Calculated properties

## CrMoSe12TeW [P4, No. 75]
PET-OMAD-S (machine-learned potential) results
atomic volume: 29.7 Å^3/atom

## β-quartz GeO2
RPBE results
CBM effective mass: 0.39 m0